First-principles data

According to HSE06+SOC, p-type carriers in Zn2Sn2As3P in C2, No. 5 has a Seebeck coefficient S at T = 300 K and doping concentration 1e+18 cm⁻³ of 408 uV/K, a Seebeck coefficient S at T = 300 K and doping concentration 1e+19 cm⁻³ of 229 uV/K, a Seebeck coefficient S at T = 300 K and doping concentration 1e+20 cm⁻³ of 102 uV/K and a Seebeck coefficient S at T = 300 K and doping concentration 1e+21 cm⁻³ of 38 uV/K. At the r²SCAN+SOC level, mobile electrons in Ca2TiSiO6 in Fm-3m, No. 225 shows a Seebeck coefficient S at T = 300 K and doping concentration 1e+18 cm⁻³ of -665 uV/K, a Seebeck coefficient S at T = 300 K and doping concentration 1e+19 cm⁻³ of -468 uV/K, a Seebeck coefficient S at T = 300 K and doping concentration 1e+20 cm⁻³ of -276 uV/K and a Seebeck coefficient S at T = 300 K and doping concentration 1e+21 cm⁻³ of -117 uV/K. At the HSE06+SOC level, electrons in ZnAlAsS in R3m shows a Seebeck coefficient S at T = 300 K and doping concentration 1e+18 cm⁻³ of -288 uV/K, a Seebeck coefficient S at T = 300 K and doping concentration 1e+19 cm⁻³ of -117 uV/K and a Seebeck coefficient S at T = 300 K and doping concentration 1e+20 cm⁻³ of -35 uV/K. At the HSE06+SOC level, p-type carriers in CuGaI4 in I-4, No. 82 shows a Seebeck coefficient S at T = 300 K and doping concentration 1e+18 cm⁻³ of 530 uV/K, a Seebeck coefficient S at T = 300 K and doping concentration 1e+19 cm⁻³ of 337 uV/K, a Seebeck coefficient S at T = 300 K and doping concentration 1e+20 cm⁻³ of 168 uV/K and a Seebeck coefficient S at T = 300 K and doping concentration 1e+21 cm⁻³ of 51 uV/K. At the r²SCAN+SOC level, mobile electrons in Zn2Ge3O8 in C2/m, No. 12 shows a Seebeck coefficient S at T = 300 K and doping concentration 1e+18 cm⁻³ of -336 uV/K, a Seebeck coefficient S at T = 300 K and doping concentration 1e+19 cm⁻³ of -153 uV/K and a Seebeck coefficient S at T = 300 K and doping concentration 1e+20 cm⁻³ of -42 uV/K. According to r²SCAN+SOC, mobile electrons in LuAlO3 in Imma, No. 74 has a Seebeck coefficient S at T = 300 K and doping concentration 1e+18 cm⁻³ of -452 uV/K, a Seebeck coefficient S at T = 300 K and doping concentration 1e+19 cm⁻³ of -258 uV/K, a Seebeck coefficient S at T = 300 K and doping concentration 1e+20 cm⁻³ of -96 uV/K and a Seebeck coefficient S at T = 300 K and doping concentration 1e+21 cm⁻³ of -24 uV/K. At the r²SCAN+SOC level, holes in Ca2(BO3)Cl in P21/c (remark: The holes are so heavy that they may hop rather than move in bands, which the calculation assumes) shows a Seebeck coefficient S at T = 300 K and doping concentration 1e+18 cm⁻³ of 716 uV/K, a Seebeck coefficient S at T = 300 K and doping concentration 1e+19 cm⁻³ of 517 uV/K, a Seebeck coefficient S at T = 300 K and doping concentration 1e+20 cm⁻³ of 320 uV/K and a Seebeck coefficient S at T = 300 K and doping concentration 1e+21 cm⁻³ of 135 uV/K. At the r²SCAN+SOC level, p-type carriers in beta-V2O5 in P21/m, No. 11 shows a Seebeck coefficient S at T = 300 K and doping concentration 1e+18 cm⁻³ of 710 uV/K, a Seebeck coefficient S at T = 300 K and doping concentration 1e+19 cm⁻³ of 512 uV/K, a Seebeck coefficient S at T = 300 K and doping concentration 1e+20 cm⁻³ of 318 uV/K and a Seebeck coefficient S at T = 300 K and doping concentration 1e+21 cm⁻³ of 150 uV/K. According to HSE06+SOC, p-type carriers in cubic antiperovskite Ca3PN has a Seebeck coefficient S at T = 300 K and doping concentration 1e+18 cm⁻³ of 453 uV/K, a Seebeck coefficient S at T = 300 K and doping concentration 1e+19 cm⁻³ of 263 uV/K, a Seebeck coefficient S at T = 300 K and doping concentration 1e+20 cm⁻³ of 108 uV/K and a Seebeck coefficient S at T = 300 K and doping concentration 1e+21 cm⁻³ of 29 uV/K. At the r²SCAN+SOC level, mobile electrons in Sr4CaF10 in I4/m, No. 87 shows a Seebeck coefficient S at T = 300 K and doping concentration 1e+18 cm⁻³ of -413 uV/K, a Seebeck coefficient S at T = 300 K and doping concentration 1e+19 cm⁻³ of -222 uV/K and a Seebeck coefficient S at T = 300 K and doping concentration 1e+20 cm⁻³ of -73 uV/K. At the r²SCAN+SOC level, p-type carriers in inverse spinel MgIn2O4 in Imma, No. 74 shows a Seebeck coefficient S at T = 300 K and doping concentration 1e+18 cm⁻³ of 732 uV/K, a Seebeck coefficient S at T = 300 K and doping concentration 1e+19 cm⁻³ of 535 uV/K, a Seebeck coefficient S at T = 300 K and doping concentration 1e+20 cm⁻³ of 348 uV/K and a Seebeck coefficient S at T = 300 K and doping concentration 1e+21 cm⁻³ of 200 uV/K. At the r²SCAN+SOC level, mobile electrons in Ag2BeGeO4 in I-4, No. 82 (remark: The undoped crystal's own electrons and holes change the coefficient by 10 μV/K or more up to 10¹⁸ per cm³ at 900 K, and the second set's often at heavier doping and lower temperature too. Those values hang on the gap, and on giving electrons and holes the same relaxation time. r2SCAN usually makes a gap too narrow. HSE06 gives these bands a gap of 2.16 eV) shows a Seebeck coefficient S at T = 300 K and doping concentration 1e+18 cm⁻³ of -352 uV/K, a Seebeck coefficient S at T = 300 K and doping concentration 1e+19 cm⁻³ of -167 uV/K and a Seebeck coefficient S at T = 300 K and doping concentration 1e+20 cm⁻³ of -48 uV/K. At the r²SCAN+SOC level, mobile electrons in chalcopyrite BeSiAs2 in I-42d, No. 122 shows a Seebeck coefficient S at T = 300 K and doping concentration 1e+18 cm⁻³ of -494 uV/K, a Seebeck coefficient S at T = 300 K and doping concentration 1e+19 cm⁻³ of -299 uV/K, a Seebeck coefficient S at T = 300 K and doping concentration 1e+20 cm⁻³ of -127 uV/K and a Seebeck coefficient S at T = 300 K and doping concentration 1e+21 cm⁻³ of -39 uV/K. At the r²SCAN+SOC level, p-type carriers in B2 CdO (remark: The undoped crystal's own electrons and holes change the coefficient by 10 μV/K or more up to 10²¹ per cm³ at 300 K, up to 10²¹ at 600 K and up to 10²¹ at 900 K, and the second set's often at heavier doping and lower temperature too. Those values hang on the overlap, and on giving electrons and holes the same relaxation time. r2SCAN can close a real gap. HSE06 gives these bands no gap) shows a Seebeck coefficient S at T = 300 K and doping concentration 1e+18 cm⁻³ of 13 uV/K, a Seebeck coefficient S at T = 300 K and doping concentration 1e+19 cm⁻³ of 14 uV/K, a Seebeck coefficient S at T = 300 K and doping concentration 1e+20 cm⁻³ of 22 uV/K and a Seebeck coefficient S at T = 300 K and doping concentration 1e+21 cm⁻³ of 58 uV/K. According to HSE06+SOC, mobile electrons in Hg3CdS4 in I-42m, No. 121 has a Seebeck coefficient S at T = 300 K and doping concentration 1e+18 cm⁻³ of -190 uV/K and a Seebeck coefficient S at T = 300 K and doping concentration 1e+19 cm⁻³ of -62 uV/K. At the r²SCAN+SOC level, p-type carriers in Zn2Si2AsP3 in C2, No. 5 shows a Seebeck coefficient S at T = 300 K and doping concentration 1e+18 cm⁻³ of 432 uV/K, a Seebeck coefficient S at T = 300 K and doping concentration 1e+19 cm⁻³ of 253 uV/K, a Seebeck coefficient S at T = 300 K and doping concentration 1e+20 cm⁻³ of 131 uV/K and a Seebeck coefficient S at T = 300 K and doping concentration 1e+21 cm⁻³ of 53 uV/K. According to r²SCAN+SOC, holes in wurtzite-stannite Cu2CdGeS4 in Pmn21 (remark: The undoped crystal's own electrons and holes change the coefficient by 10 μV/K or more up to 10¹⁹ per cm³ at 900 K, and the second set's often at heavier doping and lower temperature too. Those values hang on the gap, and on giving electrons and holes the same relaxation time. r2SCAN usually makes a gap too narrow. HSE06 gives these bands a gap of 1.67 eV) has a Seebeck coefficient S at T = 300 K and doping concentration 1e+18 cm⁻³ of 520 uV/K, a Seebeck coefficient S at T = 300 K and doping concentration 1e+19 cm⁻³ of 326 uV/K, a Seebeck coefficient S at T = 300 K and doping concentration 1e+20 cm⁻³ of 163 uV/K and a Seebeck coefficient S at T = 300 K and doping concentration 1e+21 cm⁻³ of 77 uV/K. At the HSE06+SOC level, electrons in Ba2HfS4 in I4/mmm shows a Seebeck coefficient S at T = 300 K and doping concentration 1e+18 cm⁻³ of -447 uV/K, a Seebeck coefficient S at T = 300 K and doping concentration 1e+19 cm⁻³ of -249 uV/K and a Seebeck coefficient S at T = 300 K and doping concentration 1e+20 cm⁻³ of -68 uV/K. According to HSE06+SOC, mobile electrons in chalcopyrite CuInTe2 has a Seebeck coefficient S at T = 300 K and doping concentration 1e+18 cm⁻³ of -184 uV/K, a Seebeck coefficient S at T = 300 K and doping concentration 1e+19 cm⁻³ of -61 uV/K and a Seebeck coefficient S at T = 300 K and doping concentration 1e+20 cm⁻³ of -57 uV/K. At the r²SCAN+SOC level, p-type carriers in tetragonal Rb2KInF6 (remark: The holes are so heavy that they may hop rather than move in bands, which the calculation assumes) shows a Seebeck coefficient S at T = 300 K and doping concentration 1e+18 cm⁻³ of 832 uV/K, a Seebeck coefficient S at T = 300 K and doping concentration 1e+19 cm⁻³ of 634 uV/K, a Seebeck coefficient S at T = 300 K and doping concentration 1e+20 cm⁻³ of 435 uV/K and a Seebeck coefficient S at T = 300 K and doping concentration 1e+21 cm⁻³ of 236 uV/K. According to HSE06+SOC, mobile electrons in orthorhombic CdP2 has a Seebeck coefficient S at T = 300 K and doping concentration 1e+18 cm⁻³ of -526 uV/K, a Seebeck coefficient S at T = 300 K and doping concentration 1e+19 cm⁻³ of -330 uV/K, a Seebeck coefficient S at T = 300 K and doping concentration 1e+20 cm⁻³ of -152 uV/K and a Seebeck coefficient S at T = 300 K and doping concentration 1e+21 cm⁻³ of -45 uV/K. At the r²SCAN+SOC level, mobile electrons in Sn4TeS3 in Pm, No. 6 (remark: The undoped crystal's own electrons and holes change the coefficient by 10 μV/K or more up to 10¹⁸ per cm³ at 600 K and up to 10¹⁹ at 900 K, and the second set's often at heavier doping and lower temperature too. Those values hang on the gap, and on giving electrons and holes the same relaxation time. r2SCAN usually makes a gap too narrow. HSE06 gives these bands a gap of 0.67 eV) shows a Seebeck coefficient S at T = 300 K and doping concentration 1e+18 cm⁻³ of -494 uV/K, a Seebeck coefficient S at T = 300 K and doping concentration 1e+19 cm⁻³ of -300 uV/K, a Seebeck coefficient S at T = 300 K and doping concentration 1e+20 cm⁻³ of -128 uV/K and a Seebeck coefficient S at T = 300 K and doping concentration 1e+21 cm⁻³ of -52 uV/K. According to HSE06+SOC, p-type carriers in YBi(AsO4)2 in I-4m2, No. 119 has a Seebeck coefficient S at T = 300 K and doping concentration 1e+18 cm⁻³ of 569 uV/K, a Seebeck coefficient S at T = 300 K and doping concentration 1e+19 cm⁻³ of 372 uV/K, a Seebeck coefficient S at T = 300 K and doping concentration 1e+20 cm⁻³ of 188 uV/K and a Seebeck coefficient S at T = 300 K and doping concentration 1e+21 cm⁻³ of 44 uV/K. According to r²SCAN+SOC, p-type carriers in beta′-MoO3 in P21/c, No. 14 has a Seebeck coefficient S at T = 300 K and doping concentration 1e+18 cm⁻³ of 722 uV/K, a Seebeck coefficient S at T = 300 K and doping concentration 1e+19 cm⁻³ of 523 uV/K, a Seebeck coefficient S at T = 300 K and doping concentration 1e+20 cm⁻³ of 325 uV/K and a Seebeck coefficient S at T = 300 K and doping concentration 1e+21 cm⁻³ of 127 uV/K.